Pa-3 CuS2(110) on F-43m CdTe(110) was studied in r2SCAN+rVV10, where its minimum atom–atom distance between film and substrate equals 2.54 Å and its interfacial dipole equals 0.75 eV.

MgCu2 (111) on top of TaGe2 (0001) was studied in r2SCAN+rVV10, where its W_sep equals 3.46 J m⁻², its minimum atom–atom distance between film and substrate equals 2.41 Å and its work function of the film minus that of the substrate equals -0.02 eV.

Within r2SCAN+rVV10, TbZn (110) on top of GaS (0001) (remark: this method failed a lab check: work of separation) is found to have a W_sep of 1.06 J m⁻².

Within r2SCAN+rVV10, P63/mmc Sm(0001) on F-43m CdTe(110) (remark: this method failed a lab check: work of separation) is found to have a W_sep of 1.73 J m⁻².

Mo on O-terminated diamond (110) was studied in r2SCAN with HSE06 band edges (remark: this method failed its lab check), where its electron Schottky barrier equals 3.25 eV and its hole Schottky barrier equals 2.05 eV.

V3Si on Si(001), with segregated Te was studied in r²SCAN, where its specific interface energy γi equals 1.19 J m⁻².

Within r2SCAN+rVV10, Pnma GeSe(001) on C2/c GdNbO4(010) is found to have a W_sep of 0.37 J m⁻², a minimum atom–atom distance between film and substrate of 2.68 Å and an interfacial dipole of -0.12 eV.

Within r2SCAN+rVV10, Ti2AlN (0001) on top of Bi2Te3 (0001) (remark: this method failed a lab check: work of separation) is found to have a W_sep of 2.26 J m⁻².

Within r2SCAN+rVV10, ScAl3N4 (010) [wurtzite (11-20)] on top of Al4C3 (0001) is found to have a W_sep of 1.49 J m⁻², a minimum atom–atom distance between film and substrate of 1.90 Å and an interfacial dipole of 0.11 eV.

Within r2SCAN+rVV10, AuSn (10-10) on top of TaN (10-10) [P-6m2] is found to have a W_sep of 1.01 J m⁻², a minimum atom–atom distance between film and substrate of 2.23 Å and a work function of the film minus that of the substrate of -1.06 eV.

the interface of Al0.5625Ga0.4375As0.1875Sb0.8125 with CdS0.375Se0.5Te0.125 on GaSb(110) was studied in HSE06 + spin-orbit coupling (remark: this method failed a lab check: barrier for electrons), where its Ec(second layer) - Ec(first layer) equals -1.047 eV.

Within r²SCAN, Ga substituting for Si at the NiSi(101)/Si(111) interface (impurity sheet density 1.95×10¹⁴ cm⁻²) (remark: an idealized interface; this method failed its lab check) is found to have an electron SBH of 0.50 eV and a hole Schottky barrier height of 0.28 eV.

Within r2SCAN+rVV10 with HSE06 band edges, BaSe (100) on top of AgYTe2 (100) is found to have an Ev(film) - Ev(substrate) of 0.81 eV and an Ec(film) - Ec(substrate) of 2.05 eV.

Within r2SCAN+rVV10, Hf2Ge (211) on top of AlNbO4 (001) (remark: this method failed a lab check: work of separation) is found to have a W_sep of 1.35 J m⁻².

MoSi2 on Si(001), with segregated Bi was studied in r2SCAN with HSE06 band edges (remark: this method failed its lab check), where its electron Schottky barrier equals 0.47 eV and its hole Schottky barrier equals 0.65 eV.

Within r2SCAN+rVV10, the PbF2 (110)/W (110) interface (remark: this method failed a lab check: a work of adhesion's change between two substrates) is found to have a W_sep of 1.34 J m⁻², a min(W_sep, 2γ_metal) of 1.34 J m⁻² and a wetting angle θ of 131 °.